{"compound": "tetragonal BaPtGaSn2", "space_group": "I4mm, #107", "method": "PET-MAD-S 1.6 (machine-learned potential)", "bulk modulus K [GPa]": 65}
{"compound": "hexagonal Ta2NbVN4", "space_group": "P-6m2, #187", "system": "Mn incorporated on the vanadium sublattice, 1/4 substitution", "method": "BEEF-vdW", "remark": "doubtful", "substitution energy [eV]": 2.2}
{"compound": "orthorhombic LaIrIn4", "space_group": "Pmma, #51", "method": "PBEsol", "elastic-constant Debye temperature TD [K]": 241.8}
{"compound": "orthorhombic MgPd2Au5", "space_group": "Pbam, #55", "method": "HSE06", "near-Fermi-level density of states (DOS, window half-width ≈ 0.4 eV) [states/eV per atom]": 0.216}
{"compound": "wolframite NiWO4", "system": "In incorporated on the Ni sublattice, 1/4 substitution", "method": "PBEsol+DMFT", "remark": "not the ground state", "largest long-lived d-shell local moment in the paramagnetic state [μB]": 1.856, "largest equal-time local magnetic moment of any d shell [μB]": 1.902}
{"compound": "tetragonal IrO2(100) surface", "space_group": "P42/mnm, #136", "system": "d_slab = 4.5 Å", "method": "PBEsol", "WF [eV]": 6.0}
{"compound": "rhombohedral Ga2Al3As2Sb3", "space_group": "R3m, #160", "method": "TASK", "hole eff. mass (directional harmonic avg.) [mₑ]": 0.191}
{"compound": "rhombohedral In4Al2P3SbAs2", "space_group": "R3, #146", "method": "MS0", "remark": "doubtful: it includes the strain energy of another functional's geometry", "formation energy from the elements [eV atom⁻¹]": -0.3}
{"compound": "monoclinic Si6CGe5", "space_group": "Pm, #6", "system": "neutral Si vacancy defect (site 2 of 6), 24-atom simulation cell, with respect to the elemental phases", "method": "MACE-MPA-0 (machine-learned potential)", "formation energy [eV]": 1.8}
{"compound": "TiRu6Al5", "space_group": "Cmmm", "system": "(010) surface, 12.7 Å film", "method": "r²SCAN", "surface energy σ [J m-2]": 2.4}
{"compound": "monoclinic Ge2Sn3C3", "space_group": "Pm, #6", "method": "r²SCAN", "near-Fermi-level density of states (DOS, window half-width ≈ 0.4 eV) [states/eV per atom]": 0.060}
{"compound": "orthorhombic Zr2NbCo4Ge4", "space_group": "Imm2, #44", "method": "PBEsol", "longitudinal wave speed cL in a polycrystal [km s⁻¹]": 6.118, "polycrystalline shear wave velocity [km s⁻¹]": 3.358, "elastic-constant Debye temperature TD [K]": 460.4}
{"compound": "orthorhombic ScTiCo4Ga6", "space_group": "Amm2, #38", "method": "MACE-MPA-0 (machine-learned potential)", "polycrystalline shear wave velocity [km s⁻¹]": 2.089, "elastic-constant Debye temperature TD [K]": 288.3}
{"compound": "MgH4O2At2", "space_group": "C2/m", "system": "N substituting for O, 1 in 8", "method": "MS-PBEl", "net spin magnetic moment per cell [μB]": 0.998, "maximum local spin moment [μB]": 0.566}
{"compound": "monoclinic K8CaSe9", "space_group": "Cm, #8", "system": "far configuration", "method": "r²SCAN", "cell length a [Å]": 15.16, "b-axis length [Å]": 15.16, "unit-cell edge length c [Å]": 10.68, "shortest Ca···Ca pair distance d_min [Å]": 6.191}
{"compound": "monoclinic V2CdBr6", "space_group": "C2/m, #12", "method": "HSE06+D3", "remark": "not the ground state", "maximum local spin moment [μB]": 2.688}